HISS gives Li on the Ga site next to B on the Ga site in GaN (M_tot = 1 μ_B at q = +1, M_tot = 0 μ_B at q = 0, metastable state at q = +1) (remark: the same atoms are lower as another defect) a mass-weighted displacement ΔQ between charge states +1 and 0 of 1.91 amu^½ Å and a maximum atomic displacement between charge states +1 and 0 of 0.23 Å.
HSE06 hybrid DFT gives Cl on the C site next to As on the Si site in 4H-SiC (on a hexagonal Si lattice site and a quasi-cubic C lattice site, total spin moment 1 μB in the +3 charge state and 0 μB in the +2 charge state) (remark: the pair isn't bound at some charges) a mass-weighted displacement ΔQ between charge states +3 and +2 of 2.05 amu^½ Å and a maximum atomic displacement between charge states +3 and +2 of 0.22 Å.
r2SCAN meta-GGA gives F at an interstitial site next to C at an interstitial site in Si (overall spin moment 1 μB when the defect charge is 0, 0 μB when it is -1) a mass-weighted displacement ΔQ between charge states 0 and -1 of 0.76 amu^½ Å and a maximum atomic displacement between charge states 0 and -1 of 0.05 Å.
r2SCAN meta-GGA gives an O self-interstitial next to H at an interstitial site in monoclinic Ga₂O₃ (M_tot = 1 μ_B at q = 0, M_tot = 0 μ_B at q = -1, metastable state at q = 0) (remark: one charge is never the lowest (negative U)) a mass-weighted displacement ΔQ between charge states 0 and -1 of 4.46 amu^½ Å and a maximum atomic displacement between charge states 0 and -1 of 0.50 Å.